Calculations on interstitial O in amorphous In-Ga oxide (In:Ga = 1:1) (mean over sites, Fermi level at the conduction band minimum, against ½O2) with HSE06 (relaxed in HSE06) (remark: a learned potential made the glass; not checked against measurements, and a related check on crystals missed) yield an E_form, charge state 0 of 1.10 eV, an E_form, charge state -1 of 0.48 eV and an E_form, charge state -2 of -0.82 eV. Calculations on a Fe-for-Ga substitution (Fe_Ga) in indium gallium zinc oxide [R3m] (modeled as ordered, net defect charge +1 e, 2S = 4, defects at 1 × 10²⁶ m⁻³, scattering by free carriers omitted) with PBEsol (partly with r2SCAN force constants) + T-matrix and Boltzmann transport (remark: the same calculation in r2SCAN missed its lab check on dopants that give free carriers; the defect's scattering is probably a little low; leaves out scattering by the defect's spin or reorientation; the change in the bonds probably reaches beyond the atoms calculated; the real, disordered material conducts heat much less well) yield an average phonon-defect scattering rate at 0.5 THz due to force-constant changes only of 0.0048 ns⁻¹, an average phonon-defect scattering rate at 1 THz due to force-constant changes only of 0.061 ns⁻¹, an average phonon-defect scattering rate at 1.5 THz due to force-constant changes only of 0.27 ns⁻¹, an average phonon-defect scattering rate at 2 THz due to force-constant changes only of 0.88 ns⁻¹, an average phonon-defect scattering rate at 3 THz due to force-constant changes only of 12 ns⁻¹ and an average phonon-defect scattering rate at 4 THz due to force-constant changes only of 17 ns⁻¹. With HSE06 on r2SCAN geometries, we obtain for a Ga atom (bonded to 4 O at 1.83 to 1.89 Å) in a-InGaZnO (In:Ga:Zn = 3:2:1) (no defects, quench #2) (remark: such values missed their lab check; a learned potential made the glass) a ⁷¹Ga QCC (C_Q) of 9.7 MHz. Calculations on NH3 on a suspended single layer of WS2 (molecular adsorbate, areal density 0.72 nm⁻²) with ωB97M-V//r2SCAN+rVV10 (remark: not checked against measurements) yield an adsorption energy, negative when adsorption is favourable of -0.17 eV. Calculations on the gas-phase dissociative ionization e⁻ + SnEt2Cl2 → SnEt2Cl + Cl⁺ + 2 e⁻ with ωB97M-V//ωB97X-D3(BJ) (remark: not checked against measurements) yield a thermochemical reaction threshold ΔE(0 K) of 17.07 eV. Calculations on gaseous P(SH) (name: (sulfanyl)phosphorus) with ωB97X-D3(BJ) (remark: a ground state's spin is unsure) yield a charge on the P atom from Hirshfeld population analysis (HPA) of 0.01 e, a net Hirshfeld charge on the hydrosulfide ligand of -0.01 e, a Hirshfeld spin population on the P atom of 1.69 and a Hirshfeld spin population on the sulfanyl ligand of 0.32. Calculations on the exchange reaction Al(CH3)2Cl(g) + AlH3(g) → AlH(CH3)2(g) + AlH2Cl(g) with r2SCAN-D4//ωB97X-D3(BJ) (remark: not checked against measurements) yield an enthalpy change of the reaction at 298 K of 9.0 kJ/mol. Calculations on an isolated O⁰–Lu⁰ atom pair (zero of energy at infinitely separated atoms, lowest electronic state obtained) with scalar-relativistic PBE0 (remark: not checked against measurements) yield an energy relative to the separated atoms at R = 0.5 Å of 831.4 eV, an energy relative to the separated atoms at R = 0.6 Å of 453.6 eV, an energy relative to the separated atoms at R = 0.7 Å of 250.5 eV, an energy relative to the separated atoms at R = 0.8 Å of 139.3 eV, an energy relative to the separated atoms at R = 0.9 Å of 77.60 eV and an energy relative to the separated atoms at R = 1 Å of 43.04 eV.